Simulation summary

- α-cristobalite SiO2(101) with 4.9 single silanols per nm², reaction O-VCl3* + H2O + H2O → O-VCl2(OH)* + HCl + H2O (co-reactant's ligand exchange; following O-H* + VCl4 → O-VCl3* + HCl; the grafted V is bonded to one O and one OH of the surface), 1.63 nm² cell: HSE06-D3(BJ)//r²SCAN+rVV10 with a CCSD(T) cluster correction (remark: r2SCAN+rVV10 missed its lab check on barriers) ΔE‡ (from the adsorbed state) 1.04 eV, ETS relative to separated reactants -0.48 eV, reverse barrier from the adsorbed products 0.09 eV, overall activation energy, largest rise from any state to a later one, with desorption included 1.51 eV
- Ge(111) with one F bonded to every outermost Ge atom, etch step (*Ge)3GeF + H2O(g) → (*Ge)2GeF(OH) + *GeH (H2O breaking the Ge-Ge back bond), 1.25 nm² cell: rev-vdW-DF2//r²SCAN+rVV10 (remark: r2SCAN+rVV10 missed its lab check on barriers) barrier height measured from the adsorbed state 1.84 eV, transition state energy with respect to the separated reactants 1.38 eV, Ea,rev 0.80 eV